Relaxed structures from a DFT study of these cases:
- a Si dangling bond (backed by three Si, a centre of the Pb family) with As in place of the Si near the interface of Si4O5N2 on Si(001)
- a Si dangling bond (backed by three Si, a centre of the Pb family) near the interface of Si4O5N2 on Si(001)

They can include metastable forms and reference structures, such as a clean host or a free molecule. Learned potentials proposed many of the starting structures, and made any amorphous part.

A periodic cell (AsH5N22O54Si153, charge -2), relaxed in r2SCAN:
235
Lattice="11.5491 0 0 0 11.5491 0 -0.5436 -0.5228 28.8671" pbc="T T T"
O 10.913 7.288 0.159
O 0.414 11.338 0.263
O 3.307 11.317 0.301
Si 10.321 11.413 0.506
Si 9.3 3.83 0.566
O 5.152 6.018 0.583
Si 4.572 7.528 0.645
Si 4.947 11.252 0.632
Si 2.203 3.558 0.667
Si 5.197 3.278 0.833
Si 9.472 7.447 1.016
Si 2.278 7.58 1.02
Si 1.852 11.346 1.11
Si 9.564 1.778 1.804
O 5.575 8.078 1.802
Si 5.476 5.23 2.036
Si 1.795 5.518 2.027
Si 9.559 9.582 1.963
Si 5.49 1.45 2.132
Si 1.84 1.82 2.226
Si 9.382 5.504 2.222
Si 5.546 9.661 2.281
Si 1.824 9.421 2.376
Si 7.589 1.719 3.25
Si 11.357 1.849 3.405
Si 7.393 5.599 3.413
Si 11.402 5.556 3.427
Si 7.624 9.646 3.388
Si 3.654 5.554 3.505
Si 11.345 9.449 3.516
Si 3.7 1.722 3.625
Si 3.699 9.558 3.732
Si 7.488 3.644 4.737
Si 7.505 7.603 4.711
Si 7.591 -0.069 4.816
Si 11.354 7.493 4.821
Si 11.369 11.441 4.789
Si 3.698 3.681 4.918
Si 11.374 3.696 4.856
Si 3.698 7.508 4.879
Si 3.651 11.441 5.047
Si 9.409 7.526 6.147
Si 1.742 3.681 6.236
Si 5.642 3.676 6.223
Si 9.41 3.696 6.162
Si 1.736 7.531 6.192
Si 5.643 7.553 6.187
Si 5.664 11.423 6.222
Si 9.48 11.435 6.197
Si 1.677 11.424 6.255
Si 9.423 5.623 7.541
Si 1.714 9.467 7.541
Si 9.444 9.473 7.511
Si 1.725 1.777 7.609
Si 5.624 1.765 7.593
Si 9.453 1.789 7.567
Si 1.741 5.623 7.577
Si 5.641 5.626 7.556
Si 5.618 9.479 7.551
Si 3.678 1.75 8.924
Si 7.536 1.757 8.944
Si 3.693 5.635 8.924
Si 11.355 5.627 8.932
Si 3.652 9.489 8.882
Si 7.539 9.488 8.913
Si 11.358 9.483 8.909
Si 11.363 1.775 8.957
Si 7.534 5.634 8.952
Si -0.179 -0.161 10.318
Si 3.657 -0.171 10.292
Si 7.521 -0.165 10.325
Si -0.17 3.692 10.3
Si 3.682 3.676 10.266
Si 7.519 3.681 10.275
Si -0.174 7.584 10.28
Si 3.658 7.591 10.271
Si 7.534 7.586 10.293
Si 9.435 3.646 11.616
Si 1.771 3.655 11.64
Si 5.595 3.687 11.628
Si 9.469 7.618 11.639
Si 5.583 7.661 11.618
Si 1.759 -0.17 11.691
Si 5.562 -0.163 11.666
Si 9.453 -0.154 11.688
Si 1.747 7.559 11.659
Si 9.48 5.618 12.841
Si 5.535 5.693 12.853
Si 5.559 1.758 13.014
Si 1.753 5.587 12.966
Si 1.747 1.754 13.067
Si 9.436 1.761 13.056
Si 1.8 9.461 13.08
Si 5.607 9.529 13.124
Si 9.457 9.507 13.1
Si 7.515 5.772 14.05
Si -0.217 5.44 14.255
Si 3.692 5.67 14.32
Si -0.192 1.711 14.444
Si 7.474 1.729 14.386
Si 3.68 1.81 14.443
Si -0.135 9.434 14.434
Si 3.694 9.458 14.546
Si 7.552 9.623 14.528
Si 7.32 3.86 15.299
Si -0.128 7.364 15.537
Si 7.518 7.544 15.599
Si -0.151 -0.207 15.85
Si 3.712 -0.095 15.834
Si -0.265 3.611 15.837
Si 3.608 3.798 15.757
Si 3.719 7.47 15.885
Si 7.622 -0.02 16.053
Si 9.067 3.858 16.75
Si 5.616 4.446 16.809
Si 9.48 7.088 16.772
Si 1.676 6.856 16.929
Si 5.769 6.792 16.951
As 1.757 0.452 17.055
Si 1.694 4.356 17.058
Si 5.577 -0.043 17.314
N 9.279 5.429 17.421
Si 9.685 -0.032 17.492
O 8.306 2.766 17.804
O 1.356 7.823 18.239
O 5.366 10.114 18.232
N 5.651 1.341 18.445
O 6.034 3.954 18.366
N 9.762 7.635 18.425
O 6.27 6.979 18.519
O 9.471 10.244 18.488
O 10.226 1.118 18.574
Si 6.899 2.603 18.615
O 1.959 3.699 18.557
Si 9.692 6.007 18.947
Si 1.838 -0.036 19.354
Si 9.38 8.935 19.428
O 11.121 5.441 19.47
N 3.547 -0.104 19.617
O 3.399 8.67 19.584
Si 4.417 9.939 19.558
Si 1.789 8.377 19.678
Si 4.531 1.321 19.791
Si 7.129 7.06 19.888
N 1.031 1.482 19.989
Si 1.909 3.038 20.032
N 7.793 8.664 20.028
N 1.163 10.005 20.028
Si 10.855 1.321 20.067
O 7.396 2.321 20.126
N 8.476 5.921 20.131
N 3.473 2.524 20.577
O 1.339 7.114 20.693
O 7.549 -0.303 20.823
Si 0.436 5.705 20.821
O 10.367 9.023 20.775
O 5.398 9.706 20.827
O 10.136 2.506 20.92
H 6.143 6.833 20.946
O 10.589 -0.003 20.953
O 1.32 4.299 20.983
Si 7.004 9.742 21.076
Si 7.035 1.185 21.243
Si -0.108 10.195 21.179
N 5.355 1.153 21.351
Si 9.005 5.647 21.733
N 10.739 5.865 22.035
H 2.887 0.52 22.093
Si 3.867 1.609 22.074
O 8.606 4.161 22.239
Si 9.233 2.677 22.279
O 7.978 1.654 22.472
O 8.097 6.699 22.566
O 7.306 9.274 22.614
O 0.562 10.357 22.661
Si 7.225 7.818 23.325
O 5.638 7.424 23.369
O 3.939 2.048 23.646
O 10.156 2.458 23.578
H 1.235 4.716 23.738
Si 10.953 6.162 23.721
O 10.796 7.749 24.067
Si 1.01 10.887 24.155
H 7.073 4.387 24.333
N 0.856 5.463 24.307
O 3.225 8.089 24.332
O 2.514 -0.066 24.372
O 9.642 5.538 24.465
O 0.048 0.554 24.598
Si 4.705 7.513 24.692
Si 3.582 1.042 24.919
Si 10.489 1.67 24.945
N 7.831 7.753 24.925
N 0.875 9.485 25.122
N 7.105 4.957 25.167
Si 8.379 6.09 25.326
Si 10.902 8.756 25.342
O 4.916 0.272 25.415
O 4.598 6.028 25.374
O 9.788 9.919 25.426
Si 2.195 8.503 25.54
O 9.216 0.923 25.61
N 5.374 8.625 25.818
O 11.027 2.78 25.974
Si 1.346 5.547 25.965
Si 7.054 8.835 26.04
N 7.272 10.556 26.02
O 3.028 1.954 26.131
Si 5.731 5.144 26.172
O 1.807 7.077 26.207
Si 8.901 11.016 26.251
O 2.478 4.469 26.385
O 2.957 9.388 26.641
Si 5.93 -0.08 26.657
O 10.88 7.912 26.714
N 5.096 3.672 26.79
N 8.866 6.161 26.946
Si 3.402 3.288 27.021
N 0 5.255 27.002
Si 4.448 9.104 27.174
O 6.491 1.302 27.289
Si -0.389 3.612 27.352
O 6.295 6.041 27.412
Si 10.457 6.509 27.428
O 7.449 8.384 27.554
O 9.231 11.001 27.836
Si 6.077 2.752 27.936
N 5.098 10.538 27.876
Si 7.626 6.799 27.961
O 0.737 2.841 28.198
O 4.356 7.874 28.196
O 9.881 3.578 28.298
O 7.437 3.449 28.459
H 1.213 7.304 28.531
N 3.194 2.986 28.726

A periodic cell (AsH5N22O54Si153, charge -1, net moment 1 μB), relaxed in r2SCAN:
235
Lattice="11.5491 0 0 0 11.5491 0 -0.5436 -0.5228 28.8671" pbc="T T T"
O 10.912 7.289 0.16
O 0.405 11.345 0.283
O 3.305 11.32 0.314
Si 10.311 11.414 0.505
Si 9.299 3.835 0.565
O 5.15 6.02 0.587
Si 4.572 7.531 0.649
Si 4.947 11.252 0.629
Si 2.199 3.558 0.663
Si 5.195 3.28 0.83
Si 9.47 7.447 1.01
Si 2.275 7.583 1.017
Si 1.85 11.348 1.117
Si 9.563 1.783 1.808
O 5.566 8.074 1.819
Si 5.474 5.232 2.036
Si 1.794 5.521 2.026
Si 9.556 9.579 1.963
Si 5.488 1.453 2.134
Si 1.84 1.823 2.231
Si 9.381 5.509 2.224
Si 5.541 9.661 2.284
Si 1.821 9.421 2.377
Si 7.587 1.719 3.258
Si 11.355 1.853 3.41
Si 7.392 5.6 3.414
Si 11.403 5.556 3.428
Si 7.62 9.648 3.39
Si 3.652 5.556 3.506
Si 11.342 9.451 3.516
Si 3.699 1.722 3.63
Si 3.694 9.561 3.735
Si 7.492 3.646 4.737
Si 7.502 7.604 4.708
Si 7.587 -0.069 4.818
Si 11.354 7.494 4.817
Si 11.366 11.443 4.787
Si 3.699 3.683 4.918
Si 11.376 3.699 4.86
Si 3.698 7.51 4.877
Si 3.646 11.442 5.05
Si 9.408 7.528 6.142
Si 9.479 -0.112 6.196
Si 1.744 3.681 6.238
Si 5.644 3.674 6.222
Si 9.412 3.697 6.164
Si 1.736 7.531 6.19
Si 5.642 7.553 6.186
Si 5.661 11.423 6.223
Si 1.672 11.428 6.255
Si 9.421 5.626 7.543
Si 1.711 9.469 7.539
Si 9.444 9.474 7.512
Si 1.725 1.778 7.612
Si 5.625 1.765 7.595
Si 9.454 1.79 7.571
Si 1.743 5.625 7.579
Si 5.646 5.626 7.557
Si 5.618 9.479 7.553
Si 3.679 1.751 8.924
Si 7.536 1.757 8.946
Si 3.696 5.634 8.922
Si 11.355 5.629 8.931
Si 3.65 9.491 8.878
Si 7.539 9.487 8.913
Si 11.358 9.483 8.908
Si 11.364 1.776 8.96
Si 7.534 5.634 8.954
Si -0.176 -0.162 10.316
Si 3.658 -0.171 10.289
Si 7.523 -0.165 10.324
Si -0.172 3.694 10.298
Si 3.683 3.676 10.264
Si 7.52 3.682 10.277
Si -0.173 7.585 10.279
Si 3.659 7.594 10.266
Si 7.534 7.586 10.293
Si 9.436 3.646 11.617
Si 1.771 3.656 11.64
Si 5.597 3.687 11.63
Si 9.469 7.616 11.641
Si 5.582 7.662 11.619
Si 1.762 -0.172 11.691
Si 5.564 -0.163 11.665
Si 9.455 -0.156 11.687
Si 1.748 7.559 11.661
Si 9.481 5.616 12.843
Si 5.535 5.694 12.853
Si 5.562 1.757 13.014
Si 1.754 5.586 12.967
Si 1.747 1.754 13.065
Si 9.439 1.76 13.054
Si 1.802 9.462 13.084
Si 5.608 9.529 13.124
Si 9.46 9.506 13.098
Si 7.515 5.773 14.048
Si -0.217 5.437 14.254
Si 3.693 5.668 14.319
Si -0.19 1.708 14.442
Si 7.478 1.727 14.383
Si 3.68 1.809 14.44
Si -0.135 9.432 14.433
Si 3.698 9.458 14.547
Si 7.554 9.623 14.523
Si 7.324 3.858 15.294
Si -0.125 7.361 15.535
Si 7.523 7.545 15.597
Si -0.145 -0.21 15.85
Si 3.712 -0.094 15.835
Si -0.265 3.607 15.837
Si 3.609 3.797 15.755
Si 3.724 7.468 15.884
Si 7.623 -0.018 16.054
Si 9.067 3.856 16.751
Si 5.619 4.444 16.806
Si 9.483 7.084 16.775
Si 1.679 6.857 16.931
Si 5.773 6.794 16.952
As 1.76 0.448 17.054
Si 1.696 4.35 17.061
Si 5.576 -0.042 17.317
N 9.281 5.427 17.418
Si 9.688 -0.035 17.493
O 8.305 2.76 17.794
O 1.358 7.821 18.236
O 5.364 10.11 18.224
N 5.651 1.342 18.441
O 6.038 3.953 18.36
N 9.764 7.632 18.422
O 6.273 6.975 18.515
O 9.469 10.238 18.479
O 10.23 1.117 18.566
Si 6.901 2.6 18.614
O 1.962 3.693 18.555
Si 9.693 6.004 18.949
Si 1.839 -0.038 19.359
Si 9.38 8.933 19.428
O 11.123 5.439 19.467
N 3.549 -0.105 19.61
O 3.4 8.668 19.576
Si 4.417 9.936 19.555
Si 1.79 8.375 19.679
Si 4.532 1.321 19.792
Si 7.129 7.058 19.889
N 1.032 1.479 19.984
Si 1.911 3.036 20.034
N 7.792 8.662 20.024
N 1.164 10.004 20.026
Si 10.855 1.32 20.065
O 7.399 2.319 20.122
N 8.477 5.92 20.129
N 3.474 2.521 20.576
O 1.34 7.112 20.69
O 7.551 -0.304 20.816
Si 0.436 5.704 20.821
O 10.368 9.021 20.77
O 5.4 9.704 20.821
O 10.588 -0.006 20.945
O 10.136 2.505 20.915
H 6.139 6.83 20.943
O 1.32 4.297 20.98
Si 7.005 9.741 21.075
Si 7.039 1.182 21.242
Si -0.108 10.194 21.179
N 5.358 1.152 21.348
Si 9.004 5.645 21.734
N 10.739 5.865 22.034
H 2.893 0.517 22.092
Si 3.871 1.608 22.076
O 8.606 4.159 22.236
Si 9.236 2.676 22.277
O 7.983 1.651 22.469
O 8.095 6.699 22.564
O 7.306 9.273 22.611
O 0.561 10.358 22.66
Si 7.224 7.818 23.324
O 5.636 7.426 23.37
O 3.942 2.047 23.647
O 10.16 2.459 23.575
H 1.238 4.719 23.739
Si 10.953 6.163 23.721
O 10.795 7.749 24.068
Si 1.009 10.887 24.155
H 7.069 4.388 24.334
N 0.855 5.463 24.308
O 3.224 8.092 24.335
O 2.514 -0.067 24.372
O 9.641 5.538 24.463
O 0.048 0.553 24.599
Si 4.704 7.514 24.691
Si 3.58 1.042 24.919
Si 10.489 1.671 24.943
N 7.831 7.753 24.925
N 0.874 9.486 25.124
N 7.103 4.957 25.168
Si 8.379 6.09 25.323
Si 10.901 8.757 25.343
O 4.915 0.273 25.419
O 4.596 6.029 25.375
O 9.787 9.919 25.429
Si 2.193 8.504 25.542
O 9.214 0.925 25.609
N 5.373 8.624 25.821
O 11.024 2.78 25.976
Si 1.345 5.549 25.965
Si 7.054 8.835 26.04
N 7.271 10.557 26.023
O 3.028 1.953 26.134
Si 5.729 5.146 26.171
O 1.806 7.078 26.211
Si 8.9 11.018 26.248
O 2.474 4.469 26.39
O 2.955 9.386 26.649
Si 5.93 -0.078 26.657
O 10.878 7.914 26.716
N 5.094 3.674 26.793
N 8.865 6.159 26.946
Si 3.401 3.289 27.019
N 0 5.255 27.005
Si 4.448 9.105 27.175
O 6.49 1.303 27.296
Si -0.392 3.614 27.35
O 6.292 6.039 27.415
Si 10.455 6.51 27.426
O 7.449 8.385 27.555
O 9.228 11.007 27.837
Si 6.076 2.754 27.933
N 5.097 10.541 27.879
Si 7.624 6.799 27.956
O 0.727 2.837 28.203
O 4.363 7.882 28.209
O 9.88 3.584 28.302
O 7.431 3.451 28.471
H 1.21 7.304 28.529
N 3.191 2.987 28.729

A periodic cell (AsH5N22O54Si153), relaxed in r2SCAN:
235
Lattice="11.5491 0 0 0 11.5491 0 -0.5436 -0.5228 28.8671" pbc="T T T"
O 10.912 7.289 0.16
O 3.305 11.323 0.325
O 0.397 11.351 0.301
Si 10.302 11.415 0.502
Si 9.299 3.839 0.562
O 5.149 6.023 0.591
Si 4.948 11.251 0.625
Si 2.197 3.558 0.659
Si 4.573 7.534 0.651
Si 5.194 3.28 0.825
Si 9.469 7.446 1.003
Si 2.273 7.585 1.014
Si 1.847 11.351 1.122
Si 9.562 1.788 1.81
O 5.557 8.07 1.836
Si 5.472 5.233 2.035
Si 1.795 5.524 2.025
Si 9.554 9.576 1.962
Si 5.487 1.455 2.135
Si 1.84 1.825 2.236
Si 9.382 5.511 2.224
Si 5.536 9.661 2.285
Si 1.819 9.421 2.378
Si 7.585 1.718 3.264
Si 11.354 1.857 3.412
Si 7.392 5.6 3.414
Si 11.404 5.556 3.428
Si 7.618 9.649 3.39
Si 3.652 5.558 3.506
Si 11.34 9.452 3.514
Si 3.699 1.722 3.633
Si 3.69 9.563 3.738
Si 7.497 3.647 4.736
Si 7.499 7.605 4.704
Si 7.584 -0.069 4.819
Si 11.356 7.495 4.813
Si 11.363 11.445 4.784
Si 3.701 3.685 4.918
Si 11.379 3.701 4.861
Si 3.699 7.511 4.874
Si 3.643 11.444 5.052
Si 9.408 7.529 6.137
Si 9.478 -0.109 6.194
Si 1.747 3.681 6.238
Si 5.646 3.671 6.22
Si 9.415 3.699 6.166
Si 1.736 7.531 6.187
Si 5.642 7.553 6.185
Si 5.659 11.423 6.223
Si 1.668 11.433 6.254
Si 9.419 5.628 7.544
Si 1.709 9.472 7.536
Si 9.445 9.475 7.511
Si 1.725 1.779 7.614
Si 5.627 1.764 7.596
Si 9.455 1.79 7.573
Si 1.746 5.627 7.58
Si 5.651 5.627 7.557
Si 5.619 9.478 7.553
Si 3.681 1.752 8.923
Si 7.538 1.757 8.947
Si 3.699 5.633 8.919
Si 11.355 5.632 8.929
Si 3.649 9.494 8.872
Si 7.54 9.486 8.912
Si 11.359 9.483 8.906
Si 11.366 1.778 8.96
Si 7.535 5.634 8.956
Si -0.172 -0.163 10.314
Si 3.66 -0.17 10.285
Si 7.526 -0.164 10.322
Si -0.173 3.696 10.296
Si 3.686 3.677 10.262
Si 7.523 3.682 10.277
Si -0.172 7.587 10.277
Si 3.661 7.597 10.258
Si 7.535 7.587 10.293
Si 9.438 3.647 11.618
Si 1.772 3.658 11.638
Si 5.599 3.687 11.63
Si 9.47 7.614 11.642
Si 5.581 7.664 11.618
Si 1.765 -0.172 11.69
Si 5.566 -0.163 11.663
Si 9.459 -0.157 11.685
Si 1.749 7.559 11.661
Si 9.482 5.615 12.845
Si 5.536 5.695 12.852
Si 5.566 1.756 13.013
Si 1.756 5.585 12.968
Si 1.748 1.755 13.062
Si 9.443 1.76 13.052
Si 1.805 9.463 13.086
Si 5.61 9.529 13.123
Si 9.463 9.505 13.095
Si 7.516 5.774 14.045
Si -0.215 5.434 14.253
Si 3.694 5.667 14.316
Si -0.187 1.706 14.439
Si 7.482 1.725 14.379
Si 3.68 1.809 14.436
Si -0.133 9.43 14.431
Si 3.703 9.459 14.547
Si 7.557 9.623 14.518
Si 7.329 3.857 15.288
Si -0.122 7.359 15.533
Si 7.528 7.547 15.594
Si -0.138 -0.212 15.849
Si 3.712 -0.091 15.834
Si -0.263 3.603 15.836
Si 3.611 3.796 15.752
Si 3.728 7.467 15.882
Si 7.624 -0.016 16.053
Si 9.068 3.855 16.75
Si 5.622 4.442 16.803
Si 9.486 7.081 16.776
Si 1.682 6.857 16.932
Si 5.777 6.795 16.951
As 1.763 0.447 17.052
Si 1.699 4.346 17.063
Si 5.576 -0.042 17.319
N 9.284 5.424 17.413
Si 9.691 -0.038 17.494
O 8.304 2.755 17.783
O 1.361 7.821 18.231
O 5.362 10.107 18.214
N 5.651 1.342 18.436
O 6.042 3.952 18.352
N 9.766 7.63 18.417
O 6.277 6.973 18.51
O 9.468 10.232 18.469
O 10.233 1.116 18.559
Si 6.903 2.597 18.612
O 1.967 3.686 18.55
Si 9.694 6.002 18.949
Si 1.842 -0.039 19.364
Si 9.38 8.93 19.426
O 11.126 5.439 19.461
N 3.551 -0.106 19.603
O 3.402 8.666 19.568
Si 4.419 9.934 19.551
Si 1.793 8.374 19.678
Si 4.533 1.32 19.792
Si 7.13 7.056 19.889
N 1.034 1.477 19.979
Si 1.913 3.034 20.035
N 7.793 8.66 20.02
N 1.165 10.002 20.022
Si 10.856 1.318 20.062
O 7.403 2.316 20.117
N 8.477 5.918 20.125
N 3.475 2.519 20.574
O 1.341 7.11 20.684
O 7.553 -0.306 20.809
Si 0.437 5.703 20.819
O 10.371 9.019 20.764
O 5.402 9.703 20.814
O 10.588 -0.01 20.937
O 10.139 2.503 20.911
H 6.136 6.828 20.938
O 1.32 4.296 20.974
Si 7.007 9.741 21.072
Si 7.042 1.18 21.24
Si -0.107 10.191 21.177
N 5.361 1.152 21.345
Si 9.004 5.644 21.733
N 10.74 5.865 22.031
H 2.897 0.515 22.089
Si 3.874 1.607 22.077
O 8.607 4.157 22.232
Si 9.239 2.675 22.275
O 7.987 1.649 22.466
O 8.093 6.698 22.56
O 7.308 9.273 22.608
O 0.562 10.356 22.657
Si 7.223 7.818 23.322
O 5.636 7.428 23.37
O 3.943 2.046 23.647
O 10.162 2.461 23.573
H 1.238 4.718 23.739
Si 10.953 6.162 23.719
O 10.794 7.748 24.068
Si 1.009 10.886 24.153
H 7.067 4.385 24.335
N 0.855 5.463 24.307
O 3.223 8.095 24.337
O 2.514 -0.067 24.372
O 9.64 5.536 24.461
O 0.046 0.551 24.597
Si 4.702 7.515 24.69
Si 3.58 1.041 24.918
Si 10.49 1.67 24.94
N 7.83 7.752 24.924
N 0.874 9.487 25.124
N 7.103 4.955 25.169
Si 8.378 6.088 25.32
Si 10.901 8.757 25.342
O 4.914 0.274 25.421
O 4.594 6.031 25.376
O 9.785 9.918 25.431
Si 2.192 8.504 25.543
O 9.214 0.927 25.609
N 5.373 8.624 25.822
O 11.026 2.777 25.976
Si 1.344 5.549 25.963
Si 7.055 8.835 26.038
N 7.271 10.558 26.025
O 3.027 1.952 26.136
Si 5.727 5.148 26.168
O 1.805 7.078 26.214
Si 8.899 11.02 26.245
O 2.472 4.47 26.393
Si 5.931 -0.077 26.655
O 10.877 7.914 26.717
O 2.953 9.382 26.656
N 5.093 3.674 26.794
N 8.864 6.157 26.945
Si 3.399 3.288 27.015
N 0 5.255 27.006
Si 4.448 9.106 27.174
O 6.49 1.302 27.302
Si -0.394 3.613 27.346
O 6.288 6.038 27.417
Si 10.455 6.51 27.423
O 7.449 8.385 27.556
O 9.225 11.01 27.837
Si 6.075 2.756 27.928
N 5.096 10.543 27.881
Si 7.621 6.798 27.95
O 0.718 2.834 28.209
O 4.372 7.891 28.22
O 9.879 3.586 28.303
O 7.425 3.452 28.482
H 1.208 7.305 28.526
N 3.188 2.987 28.73

A periodic cell (AsH5N22O54Si153), relaxed in r2SCAN:
235
Lattice="11.5491 0 0 0 11.5491 0 -0.5436 -0.5228 28.8671" pbc="T T T"
O 10.91 7.293 0.164
O 0.396 11.349 0.299
O 3.304 11.322 0.323
Si 10.301 11.417 0.497
Si 9.296 3.842 0.57
O 5.147 6.023 0.591
Si 4.947 11.251 0.623
Si 2.195 3.556 0.651
Si 4.571 7.534 0.651
Si 5.195 3.282 0.825
Si 9.466 7.448 1.004
Si 2.271 7.588 1.014
Si 1.846 11.35 1.12
Si 9.56 1.788 1.81
O 5.553 8.071 1.838
Si 5.469 5.235 2.036
Si 1.791 5.525 2.019
Si 9.551 9.58 1.96
Si 5.485 1.456 2.134
Si 1.836 1.826 2.231
Si 9.375 5.516 2.229
Si 5.533 9.662 2.286
Si 1.817 9.422 2.379
Si 7.582 1.72 3.263
Si 11.352 1.858 3.41
Si 7.387 5.604 3.417
Si 11.401 5.559 3.426
Si 7.615 9.652 3.39
Si 3.646 5.56 3.504
Si 11.337 9.455 3.514
Si 3.696 1.723 3.629
Si 3.688 9.566 3.74
Si 7.494 3.649 4.734
Si 7.496 7.609 4.705
Si 7.581 -0.065 4.819
Si 11.352 7.498 4.813
Si 11.361 11.449 4.783
Si 3.696 3.686 4.913
Si 11.376 3.703 4.857
Si 3.697 7.512 4.875
Si 3.64 11.448 5.052
Si 9.404 7.532 6.138
Si 9.475 -0.104 6.193
Si 1.743 3.683 6.235
Si 5.64 3.673 6.215
Si 9.413 3.701 6.162
Si 1.733 7.534 6.187
Si 5.639 7.556 6.187
Si 5.656 11.429 6.223
Si 1.665 -0.112 6.253
Si 9.416 5.628 7.542
Si 1.706 9.477 7.535
Si 9.442 9.481 7.51
Si 1.722 1.783 7.613
Si 5.623 1.771 7.595
Si 9.453 1.796 7.572
Si 1.743 5.628 7.578
Si 5.648 5.625 7.555
Si 5.616 9.484 7.553
Si 3.677 1.758 8.923
Si 7.535 1.766 8.945
Si 3.696 5.636 8.917
Si 11.353 5.634 8.927
Si 3.647 9.5 8.871
Si 7.537 9.494 8.912
Si 11.355 9.489 8.904
Si 11.364 1.785 8.96
Si 7.533 5.624 8.954
Si -0.175 -0.156 10.312
Si 3.658 -0.163 10.284
Si 7.524 -0.15 10.32
Si -0.176 3.701 10.299
Si 3.684 3.682 10.264
Si 7.524 3.679 10.293
Si -0.174 7.591 10.272
Si 3.657 7.601 10.254
Si 7.53 7.582 10.275
Si 9.445 3.639 11.637
Si 1.77 3.675 11.638
Si 5.593 3.686 11.642
Si 9.459 7.603 11.623
Si 5.583 7.662 11.603
Si 1.763 -0.165 11.688
Si 5.564 -0.153 11.661
Si 9.456 -0.15 11.683
Si 1.745 7.574 11.658
Si 9.484 5.618 12.85
Si 5.537 5.705 12.85
Si 5.557 1.755 13.032
Si 1.757 5.604 12.968
Si 9.46 1.75 13.081
Si 1.748 1.769 13.053
Si 1.799 9.476 13.091
Si 5.614 9.527 13.098
Si 9.44 9.492 13.061
Si 7.516 5.781 14.045
Si -0.209 5.462 14.26
Si 3.696 5.71 14.314
Si 7.482 1.729 14.387
Si -0.174 9.441 14.394
Si -0.151 1.719 14.47
Si 3.654 1.843 14.45
Si 3.723 9.494 14.527
Si 7.551 9.622 14.503
Si 7.328 3.865 15.29
Si -0.123 7.391 15.54
Si 7.528 7.553 15.595
Si 3.612 3.838 15.74
Si -0.15 -0.232 15.837
Si 3.702 -0.059 15.835
Si -0.261 3.628 15.841
Si 3.729 7.509 15.887
Si 7.615 -0.022 16.046
Si 9.066 3.865 16.753
Si 5.622 4.454 16.804
Si 9.488 7.092 16.78
Si 1.684 6.879 16.94
Si 5.774 6.808 16.951
Si 1.705 4.375 17.054
As 1.788 10.872 17.069
Si 5.569 -0.044 17.316
N 9.289 5.434 17.415
Si 9.681 -0.046 17.481
O 8.3 2.767 17.783
O 5.356 10.101 18.205
O 1.355 7.728 18.304
N 5.654 1.339 18.435
O 6.034 3.952 18.351
N 9.771 7.636 18.422
O 10.215 1.119 18.535
O 1.991 3.66 18.516
O 6.279 6.972 18.511
O 9.469 10.233 18.47
Si 6.899 2.6 18.611
Si 9.702 6.008 18.952
Si 1.842 -0.073 19.352
Si 9.38 8.934 19.432
O 11.134 5.445 19.465
Si 4.417 9.925 19.547
N 3.553 -0.111 19.595
O 3.408 8.65 19.582
Si 1.801 8.349 19.718
Si 4.537 1.311 19.791
N 1.043 1.462 19.898
Si 7.133 7.053 19.889
Si 10.862 1.313 20.026
Si 1.923 3.02 20.006
N 7.791 8.658 20.017
O 7.403 2.316 20.114
N 8.483 5.917 20.126
N 1.18 9.978 20.075
N 3.476 2.51 20.567
O 1.353 7.095 20.742
O 7.554 -0.311 20.805
Si 0.443 5.691 20.828
O 10.358 9.025 20.778
O 5.402 9.704 20.81
O 10.603 -0.007 20.913
O 10.159 2.498 20.893
O 1.321 4.274 20.949
H 6.14 6.823 20.939
Si 7.006 9.737 21.071
Si 7.046 1.176 21.236
Si -0.111 10.19 21.195
N 5.364 1.148 21.344
Si 9.008 5.635 21.733
N 10.743 5.85 22.037
H 2.895 0.511 22.085
Si 3.874 1.602 22.073
O 8.618 4.143 22.223
Si 9.257 2.664 22.259
O 8.005 1.638 22.453
O 8.094 6.685 22.563
O 7.307 9.264 22.605
O 0.524 10.377 22.686
Si 7.225 7.81 23.321
O 5.637 7.422 23.37
O 3.943 2.042 23.643
O 10.182 2.443 23.557
Si 10.956 6.155 23.723
H 1.239 4.707 23.751
O 10.799 7.742 24.071
Si 1.004 10.893 24.174
H 7.071 4.379 24.339
N 0.857 5.457 24.313
O 3.223 8.092 24.338
O 2.516 -0.07 24.372
O 9.642 5.531 24.465
O 0.061 0.563 24.645
Si 4.703 7.512 24.69
Si 3.581 1.039 24.916
Si 10.485 1.675 24.943
N 7.832 7.748 24.923
N 0.875 9.485 25.132
N 7.104 4.952 25.171
Si 8.38 6.085 25.322
Si 10.902 8.754 25.342
O 4.916 0.274 25.421
O 4.594 6.028 25.377
O 9.786 9.918 25.426
Si 2.194 8.503 25.546
O 9.204 0.926 25.595
N 5.375 8.621 25.822
O 10.989 2.797 25.978
Si 1.346 5.55 25.968
Si 7.056 8.833 26.036
N 7.271 10.555 26.023
O 3.028 1.953 26.132
Si 5.728 5.146 26.169
O 1.806 7.078 26.217
Si 8.899 11.019 26.238
O 2.474 4.471 26.397
Si 5.932 -0.078 26.654
O 10.875 7.916 26.721
O 2.956 9.382 26.657
N 5.095 3.672 26.794
N 8.865 6.155 26.948
Si 3.401 3.287 27.014
N 0.003 5.259 27.013
Si 4.451 9.104 27.173
O 6.491 1.3 27.302
Si -0.398 3.62 27.352
O 6.288 6.036 27.418
Si 10.454 6.513 27.427
O 7.451 8.383 27.554
O 9.228 11.015 27.831
Si 6.079 2.754 27.928
N 5.098 10.541 27.881
Si 7.621 6.797 27.95
O 0.722 2.83 28.196
O 4.374 7.89 28.221
O 9.891 3.601 28.33
O 7.432 3.45 28.476
H 1.207 7.312 28.527
N 3.189 2.985 28.729
